{"formula": "unsupported (100) nanosheet comprising 6 cationic layers of orthorhombic Pca21-HfO2", "case": "polar axis along c, 1×2 cell, no passivation, 1 Hf replaced by Y with 1 interstitial H per 51 Å² cell, dopants in the second cation layer from the surface", "xc": "r²SCAN+rVV10", "remark": "not checked against measurements; includes a move of the H to the surface", "average effective coordination number of Y": 6.6, "⟨d_bond⟩ of Y [Å]": 2.254, "average Bader charge on the yttrium atoms [e]": 2.24, "shortest yttrium–hydrogen distance [Å]": 6.29, "mean Δ(bond vector) far from dopants [Å]": 0.01}
{"formula": "M-phase (P21/c) Hf0.5Zr0.5O2 (001) film with 6 layers of metal ions and vacuum on both sides", "case": "Hf and Zr in alternate planes, 2×1 cell, bare, doped with 1 Y for Hf and 1 interstitial H per 53 Å² cell, dopants in the middle layers", "xc": "r²SCAN+rVV10", "remark": "not checked against measurements", "average effective coordination number of Y": 6.5, "⟨d_bond⟩ of Y [Å]": 2.260, "average Bader charge on the yttrium atoms [e]": 2.23, "shortest yttrium–hydrogen distance [Å]": 2.61, "mean Δ(bond vector) far from dopants [Å]": 0.02}